DFT results

Q: What does r2SCAN+rVV10 give for orthorhombic GaScBa2Se5 (Cmc2_1)?
A: The density of states effective mass for electrons is 0.35 m₀, the effective density of states for electrons at T = 300 K is 5.3e+18 cm^-3, the energy difference between the first and second conduction bands is 0.21 eV, the effective mass of a hole (m*h) is 1.2 m₀, the m*_DOS,h is 1.5 m₀ and the hole effective density of states (Nv) at 300 K is 4.7e+19 cm^-3.

Q: What does r2SCAN give for tetragonal PdSO4 (P4_2/m)?
A: The density of states effective mass for electrons is 12 m₀, the effective density of states for electrons at T = 300 K is 1e+21 cm^-3, the energy difference between the first and second conduction bands is 0.00 eV, the effective mass of a hole (m*h) is 3.7 m₀, the m*_DOS,h is 5.9 m₀ and the hole effective density of states (Nv) at 300 K is 3.6e+20 cm^-3.

Task: estimate the r2SCAN+rVV10 result for monoclinic UPbTl2Se4 (P2/m).
Answer: density of states effective mass for electrons 1.5 m₀, effective density of states for electrons at T = 300 K 4.8e+19 cm^-3, splitting between the lowest CB and the next like-spin CB 0.16 eV, ΔE from CBM to opposite-spin CBM 0.61 eV, effective mass of a hole (m*h) 1.9 m₀ and m*_DOS,h 3.4 m₀

Q: What does r2SCAN+U give for monoclinic Fe3RbP3O8F6 (C2/c)?
A: The density of states effective mass for electrons is 13 m₀, the effective density of states for electrons at T = 300 K is 1.2e+21 cm^-3, the splitting between the lowest CB and the next like-spin CB is 0.05 eV, the m*_DOS,h is 17 m₀, the hole effective density of states (Nv) at 300 K is 1.7e+21 cm^-3 and the splitting between the top valence band and the next same-spin band is 0.18 eV.

Task: estimate the r2SCAN result for rhombohedral RhScCa3O6 (R-3c).
Answer: density of states effective mass for electrons 15 m₀, effective density of states for electrons at T = 300 K 1.5e+21 cm^-3, energy difference between the first and second conduction bands 0.00 eV, effective mass of a hole (m*h) 2.2 m₀, m*_DOS,h 2.3 m₀ and hole effective density of states (Nv) at 300 K 8.9e+19 cm^-3

Q: What does r2SCAN give for rhombohedral BaNb2O11As2 (R-3m)?
A: The density of states effective mass for electrons is 1.7 m₀, the effective density of states for electrons at T = 300 K is 5.5e+19 cm^-3, the energy difference between the first and second conduction bands is 0.24 eV, the effective mass of a hole (m*h) is 4.5 m₀, the m*_DOS,h is 11 m₀ and the hole effective density of states (Nv) at 300 K is 9.7e+20 cm^-3.

Q: What does r2SCAN+U+rVV10 give for VSe2F5 (P-1)?
A: The density of states effective mass for electrons is 2.9 m₀, the effective density of states for electrons at T = 300 K is 1.2e+20 cm^-3, the splitting between the lowest CB and the next like-spin CB is 0.36 eV, the effective mass of a hole (m*h) is 0.69 m₀, the m*_DOS,h is 3.3 m₀ and the hole effective density of states (Nv) at 300 K is 1.5e+20 cm^-3.

Q: What does r2SCAN+rVV10 give for rhombohedral MgTe (R-3m)?
A: The density of states effective mass for electrons is 3.0 m₀, the effective density of states for electrons at T = 300 K is 1.3e+20 cm^-3, the energy difference between the first and second conduction bands is 0.32 eV, the effective mass of a hole (m*h) is 0.76 m₀, the m*_DOS,h is 3.8 m₀ and the hole effective density of states (Nv) at 300 K is 1.8e+20 cm^-3.

Q: What does r2SCAN give for tetragonal PdLa2RaO5 (P4/mbm)?
A: The density of states effective mass for electrons is 22 m₀, the effective density of states for electrons at T = 300 K is 2.6e+21 cm^-3, the energy difference between the first and second conduction bands is 0.00 eV, the effective mass of a hole (m*h) is 3.5 m₀, the m*_DOS,h is 6.4 m₀ and the hole effective density of states (Nv) at 300 K is 4.1e+20 cm^-3.

Q: What does r2SCAN+rVV10 give for orthorhombic C5H11NO2 (Pnma)?
A: The density of states effective mass for electrons is 3.0 m₀, the effective density of states for electrons at T = 300 K is 1.3e+20 cm^-3, the energy difference between the first and second conduction bands is 0.00 eV, the effective mass of a hole (m*h) is 26 m₀, the m*_DOS,h is 18 m₀ and the hole effective density of states (Nv) at 300 K is 2e+21 cm^-3.

Task: estimate the r2SCAN result for ThMgIr2H6 (R-3m).
Answer: density of states effective mass for electrons 4.2 m₀, effective density of states for electrons at T = 300 K 2.2e+20 cm^-3, energy difference between the first and second conduction bands 0.75 eV, effective mass of a hole (m*h) 0.40 m₀, m*_DOS,h 0.74 m₀ and hole effective density of states (Nv) at 300 K 1.6e+19 cm^-3

Q: What does r2SCAN+rVV10 give for triclinic C10H9N3O2S2 (P-1)?
A: The density of states effective mass for electrons is 5.8 m₀, the effective density of states for electrons at T = 300 K is 3.5e+20 cm^-3, the energy difference between the first and second conduction bands is 0.07 eV, the effective mass of a hole (m*h) is 4.0 m₀, the m*_DOS,h is 5.5 m₀ and the hole effective density of states (Nv) at 300 K is 3.2e+20 cm^-3.

Task: estimate the r2SCAN result for Ce3PuN6 (P-1).
Answer: density of states effective mass for electrons 7.8 m₀, effective density of states for electrons at T = 300 K 5.5e+20 cm^-3, splitting between the lowest CB and the next like-spin CB 0.00 eV, ΔE from CBM to opposite-spin CBM 0.25 eV, effective mass of a hole (m*h) 6.9 m₀ and m*_DOS,h 5.4 m₀

Q: What does r2SCAN give for BaSrAl4O8 (P-31m)?
A: The density of states effective mass for electrons is 0.42 m₀, the effective density of states for electrons at T = 300 K is 6.7e+18 cm^-3, the energy difference between the first and second conduction bands is 1.88 eV, the effective mass of a hole (m*h) is 5.1 m₀, the m*_DOS,h is 8.1 m₀ and the hole effective density of states (Nv) at 300 K is 5.8e+20 cm^-3.

Task: estimate the r2SCAN result for tetragonal MgS (P4_2/mnm).
Answer: density of states effective mass for electrons 0.30 m₀, effective density of states for electrons at T = 300 K 4e+18 cm^-3, energy difference between the first and second conduction bands 1.10 eV, effective mass of a hole (m*h) 1.7 m₀, m*_DOS,h 2.8 m₀ and hole effective density of states (Nv) at 300 K 1.2e+20 cm^-3

Task: estimate the r2SCAN+rVV10 result for trigonal MoW2Te2Se4 (P3m1).
Answer: density of states effective mass for electrons 1.6 m₀, effective density of states for electrons at T = 300 K 4.9e+19 cm^-3, energy difference between the first and second conduction bands 0.27 eV, effective mass of a hole (m*h) 0.88 m₀, m*_DOS,h 1.7 m₀ and hole effective density of states (Nv) at 300 K 5.5e+19 cm^-3